Task: estimate the optB88-vdW//rev-vdW-DF2 result for the reaction Cu(hfac)(cod)(g) + 18/5 H2O(g) → Cu(s) + cod(g) + 14/5 CO2(g) + 11/10 C2H2(g) + 6 HF(g) (cod: 1,5-cyclooctadiene, hfac: hexafluoroacetylacetonate) (remark: this method missed its lab check, putting depositions too far uphill).
Answer: electronic reaction energy 0.68 eV, reaction free energy with each gas at 1 bar (200 °C) -4.22 eV, reaction free energy with each gas at 1 bar (300 °C) -5.16 eV and reaction free energy with each gas at 1 bar (400 °C) -6.10 eV

Task: estimate the r2SCAN+rVV10//rev-vdW-DF2 result for the reaction Ir(cod)Cp(g) + 67/4 O2(g) → Ir(s) + 12 CO2(g) + CO(g) + 17/2 H2O(g) (cod: 1,5-cyclooctadiene) (remark: this method missed its lab check, putting depositions too far uphill).
Answer: electronic reaction energy -68.30 eV, reaction free energy with each gas at 1 bar (200 °C) -70.52 eV, reaction free energy with each gas at 1 bar (300 °C) -71.05 eV and reaction free energy with each gas at 1 bar (400 °C) -71.59 eV